Simulation summary

With LDA, we obtain for NiSi2 on Si, type B, doped to 3 × 10²⁰ cm⁻³ an electron barrier of 0.468 eV, a work of separation of 2.77 J/m², a Fermi level's depth in the slab's own bands of 0.00 eV, a log10 of the n-type contact resistivity of -8.89 Ω cm² and a log10 of the p-type contact resistivity of -9.16 Ω cm². With r²SCAN, we obtain for the Y3Si5/Si interface at a doping concentration of 2.5 × 10²⁰ cm⁻³ an electron barrier of 0.0840 eV, a Fermi level's depth in the slab's own bands of 0.00 eV, a log10 of the n-type contact resistivity of -9.27 Ω cm² and a log10 of the p-type contact resistivity of -8.04 Ω cm². Calculations on a contact with 3 atomic layers of MgS sandwiched between Ti and InP(110) with PBE yield an electron barrier of 0.498 eV, a log10 of the density of mid-gap states of 12.36 per eV and cm² and a work of separation of 1.18 J/m². With LDA, we obtain for Au/H/3-layer Si/GaP(110) an electron barrier of 1.68 eV, a log10 of the density of mid-gap states of 13.22 per eV and cm², a work of separation of 0.982 J/m² and a pinning slope S of 0.13. With r²SCAN, we obtain for the Pt/H/2-layer AlP/GaP(110) heterostructure an electron barrier of 1.59 eV. Calculations on a contact with 3 atomic layers of AlP sandwiched between Rh and GaP(110) with r²SCAN yield an electron barrier of 1.62 eV. Calculations on a contact with 3 atomic layers of AlP sandwiched between Ir and GaAs(110) with LDA yield an electron barrier of 1.22 eV, a log10 of the density of mid-gap states of 13.26 per eV and cm² and a work of separation of 2.30 J/m². With PBE, we obtain for a contact with 2 atomic layers of BeTe sandwiched between Ti and GaAs(110) an electron barrier of 1.07 eV, a log10 of the density of mid-gap states of 13.50 per eV and cm², a work of separation of 0.641 J/m² and a pinning slope S of 0.33. With LDA, we obtain for La on 3-plane MgS on InP(110) an electron barrier of 0.127 eV and a work of separation of 1.34 J/m². With r²SCAN, we obtain for the Ca/GaAs(110) interface with an interlayer of 3 atomic layers of Si an electron barrier of 0.730 eV. With PBEsol interface lineup with HSE06 bulk band edges including spin-orbit coupling, we obtain for the Zr3Si5–Si junction (Al fraction 1/3 in atomic layer 1, doping density N = 2.5 × 10²⁰ cm⁻³) an electron barrier of 0.379 eV. With LDA, we obtain for the Sc3Si5/Si junction with Ca-first stacking and 1/3 of plane 2 occupied by Ga at a doping level of 3 × 10²⁰/cm³ an electron barrier of 0.419 eV, a work of separation of 2.52 J/m², a Fermi level's depth in the slab's own bands of 0.00 eV and a log10 of the p-type contact resistivity of -9.11 Ω cm². With PBE, we obtain for CoSi2 on Si, type B, doped to 1 × 10²⁰ cm⁻³ an electron barrier of 0.385 eV, a work of separation of 2.79 J/m², a Fermi level's depth in the slab's own bands of 0.00 eV and a log10 of the p-type contact resistivity of -8.44 Ω cm². With r²SCAN, we obtain for the Rh/GaP(110) interface with an interlayer of 2 atomic layers of Si an electron barrier of 1.48 eV. Calculations on a contact with 1 atomic layers of MgS sandwiched between Au and InP(110) with r²SCAN yield an electron barrier of 1.04 eV. Calculations on Al on 3-plane ZnSe on Ge(110) with PBE yield an electron barrier of 0.925 eV, a log10 of the density of mid-gap states of 13.11 per eV and cm² and a work of separation of 0.818 J/m². Calculations on the Ca contact on Si(110) with 2 monolayers of AlP in between with LDA yield an electron barrier of 0.806 eV, a log10 of the density of mid-gap states of 13.79 per eV and cm² and a work of separation of 2.44 J/m².